RhCoMgS4 (Imma, #74), (001) face, no spin; r2SCAN; specific surface energy 0.95 J/m²
Co2Si (Pnma, #62), (013) face; r2SCAN; workfunction 4.83 eV
Fe2Ge (P-62m, #189); r2SCAN; formation energy per atom 0.04 eV/atom
TaNaS2 (P-6m2, #187), (0001) face; r2SCAN; IP 2.02 eV
half-Heusler LuNiBi (F-43m), temperature: 300, bands: hse06, carriers: holes, doping: 19; AMSET without the carriers' screening of phonons (r2SCAN's bands fitted to HSE06's, with spin-orbit coupling); S (AMSET, p = 10¹⁹ cm⁻³, T = 300 K) 147 uV/K; AMSET power factor S²σ at optimal hole doping at 300 K 47.0 μW/(cm K²); AMSET best-axis power factor S²σ at optimal hole doping at 300 K 47.0 μW/(cm K²); p-type power factor anisotropy at 300 K (AMSET, best-axis peak over worst-axis value at the same doping) 1.0; figure of merit zT at 300 K and optimal hole doping, using an assumed value of κ_l 0.51
TaO5P (Cc, #9); r2SCAN; max. k_t² 32.0 %; maximum longitudinal piezoelectric coefficient d_33 56.6 pC/N; maximum longitudinal piezoelectric constant e_33 11.62 C/m2; maximum effective transverse piezoelectric coefficient e31,f 6.27 C/m2; piezoelectric voltage coefficient g_33 along the direction of its maximum 32.7 mV m/N; max. harvester FoM e31,f²/ε 30.0 GPa
TiPb2GeO6 (Fm-3m, #225); HSE06, of the electrons alone, at long wavelengths; birefringence 0.000; refractive index 2.468
Sc2CBr (R-3m), spin-orbit: if heavy; r2SCAN; phonon contribution to the resistivity at T = 300 K along the best-conducting axis 36.13 μΩ-cm; electrical resistivity anisotropy ratio (max/min) 11.77; electrical resistivity due to phonon scattering at 77 K in the Ziman approximation, using r2SCAN with any correction for spin-orbit interaction 3.71 μΩ-cm; temperature coefficient of the phonon-limited resistivity at 300 K (r2SCAN, with any spin-orbit correction) 0.440 % per K; electron transport relaxation time τ_tr at 300 K (Drude model, r2SCAN, incl. any SOC correction) 9.6 fs; unscreened free-carrier plasma energy (r2SCAN meta-GGA, any SOC correction included) 3.13 eV
CsCl-type CuLu; PBEsol; formation energy per atom -0.27 eV/atom
SnLaPb2NaSe5 (Cm, #8); r2SCAN; decomposition energy (negative if stable) 17 meV/atom
MgCs2GeTe4 (C2/c, #15), temperature: 300; Boltzmann equation in r2SCAN+rVV10; mean relative phonon linewidth at 300 K (BTE, r2SCAN) 5.58 %; fraction of the phonon thermal conductivity carried by interband tunneling at 300 K (r2SCAN BTE) 51.95 %
Zr3Nb3O3N7 (Cm), gap: HSE06, wavelength: 248, period: 100, width: 30, height: 150; r2SCAN with the gap of HSE06, with independent particles; 248 nm refractive index (RI) of the film 2.66; optical constant k of the film at 248 nm 1.46
ErLiSe2 (R-3m, #166); r2SCAN (remark: 4f moments left out); total magnetic moment per atom 0.00 Bohr magnetons per atom
Ni27Sm12Sb20 (Pmm2, #25); r2SCAN+rVV10; decomposition energy (negative if stable) -5 meV/atom; DOS at E_F 0.48 per eV per atom
TaPdPt2 (I4/mmm); r2SCAN; logarithmic average phonon frequency ω_log in r2SCAN 14.7 meV; λ × mean-squared phonon energy 47 meV²
TmTlTe2 (R-3m, #166); HSE06 (remark: 4f levels left out); computed direct band gap 2.07 eV; computed band gap with SOC 0.85 eV